Crystal; Space group; Case; Theory; Remark; Result
In₂TeN; R3̄m, No. 166; -; SevenNet-0 (machine-learned potential); -; "C11 58.03 GPa; C12 69.08 GPa; C13 54.49 GPa; C33 66.06 GPa; C44 11.80 GPa"
lanthanum scandate; P3m1, No. 156; -; MACE-MPA-0 (machine-learned potential); doubtful: the cell is unstable against strain in DFT; "C11 152.1 GPa; C12 132.7 GPa; C13 61.86 GPa; C33 117.2 GPa; C44 45.21 GPa"
Na₄PNI₂; P3m1, No. 156; -; PET-MAD-S 1.6 (machine-learned potential); -; "C11 21.47 GPa; C12 29.66 GPa; C13 11.42 GPa; C33 39.66 GPa; C44 10.41 GPa"
sodium oxide; Pn3̄m, No. 224; at the lattice parameters of Ag₂O; LDA; -; "C11 52.24 GPa; C12 76.38 GPa; C44 5.46 GPa"
AlBNAs; R3m, No. 160; -; PET-MAD-S 1.6 (machine-learned potential); -; "C11 218.8 GPa; C12 112.9 GPa; C13 14.21 GPa; C33 173.3 GPa; C44 -11.73 GPa"
NaTaSe₃; R3c, No. 161; -; PBEsol; doubtful: the cell is unstable against strain in DFT; "C11 67.52 GPa; C12 63.01 GPa; C13 38.99 GPa; C33 64.98 GPa; C44 -23.42 GPa"
Na2CdGe; F-43m; on the lattice of Na2CdPb; PET-MAD-S 1.6 (machine-learned potential); -; "C11 30.71 GPa; C12 15.95 GPa; C44 -3.92 GPa"
NaGaF4; R-3m; -; PET-MAD-S 1.6 (machine-learned potential); doubtful: the cell is unstable against strain in DFT; "C11 85.61 GPa; C12 120.4 GPa; C13 53.08 GPa; C33 103.9 GPa; C44 47.31 GPa"
Ba2MgF6; P-3m1; -; PET-MAD-S 1.6 (machine-learned potential); -; "C11 66.57 GPa; C12 73.12 GPa; C13 47.67 GPa; C33 93.82 GPa; C44 33.07 GPa"
LiFeO2; R3m; -; MACE-MPA-0 (machine-learned potential); not the ground state; "C11 233.1 GPa; C12 109.6 GPa; C13 8.45 GPa; C33 250.3 GPa; C44 -50.86 GPa"
Hg₂MgHfSe₄; P3̄m1, No. 164; -; PET-OMat-S (machine-learned potential); -; "C11 12.70 GPa; C12 53.04 GPa; C13 10.65 GPa; C33 38.83 GPa; C44 0.75 GPa"
PdNi3; Fm-3m; -; PBEsol; doubtful: the cell is unstable against strain in DFT; "C11 160.0 GPa; C12 227.9 GPa; C44 129.2 GPa"
PbSnPSb; R3m, No. 160; -; PET-MAD-S 1.6+D3(BJ) (machine-learned potential); -; "C11 54.42 GPa; C12 20.63 GPa; C13 10.00 GPa; C33 25.63 GPa; C44 -1.63 GPa"
Ta2MoGa; Fm-3m; -; PET-OMat-S (machine-learned potential); -; "C11 164.1 GPa; C12 202.4 GPa; C44 75.06 GPa"
RePdAs; P6̄2m, No. 189; -; MACE-MPA-0 (machine-learned potential); doubtful: it relaxed to a cell whose proportions differ from the given one's by over 8%; "C11 232.9 GPa; C12 343.4 GPa; C13 256.5 GPa; C33 284.4 GPa; C44 81.55 GPa"
K2WCl6; Fm-3m; -; PET-MAD-S 1.6 (machine-learned potential); -; "C11 12.01 GPa; C12 18.73 GPa; C44 -1.37 GPa"
Ba₂CuS₃; P6̄, No. 174; -; SevenNet-0 (machine-learned potential); -; "C11 29.86 GPa; C12 36.97 GPa; C13 8.46 GPa; C33 37.81 GPa; C44 4.34 GPa"
PbSiPAs; R3m, No. 160; -; MACE-MPA-0+D3(BJ) (machine-learned potential); -; "C11 63.61 GPa; C12 29.96 GPa; C13 8.54 GPa; C33 72.32 GPa; C44 -102.7 GPa"
NbCu; R3̄m, No. 166; -; PET-OMat-S (machine-learned potential); -; "C11 156.0 GPa; C12 186.4 GPa; C13 94.42 GPa; C33 240.6 GPa; C44 41.81 GPa"
CuFeMn₂O₆; R3, No. 146; -; SevenNet-l3i5 (machine-learned potential); -; "C11 196.5 GPa; C12 176.7 GPa; C13 117.8 GPa; C33 233.9 GPa; C44 1.47 GPa"
SrRuS₃; Pm3̄m, No. 221; -; SevenNet-l3i5 (machine-learned potential); -; "C11 94.77 GPa; C12 96.86 GPa; C44 16.68 GPa"
bcc titanium; -; -; CHGNet 0.3.0 (machine-learned potential); doubtful: the cell is unstable against strain in DFT; "C11 65.71 GPa; C12 73.63 GPa; C44 16.13 GPa"
BeCaO₂; I4̄2d, No. 122; -; MACE-MPA-0 (machine-learned potential); -; "C11 270.2 GPa; C12 84.49 GPa; C13 88.96 GPa; C33 99.70 GPa; C44 71.31 GPa"
LAO; P3m1, No. 156; -; MACE-MPA-0 (machine-learned potential); doubtful: the cell is unstable against strain in DFT; "C11 146.2 GPa; C12 106.6 GPa; C13 28.78 GPa; C33 24.29 GPa; C44 31.82 GPa"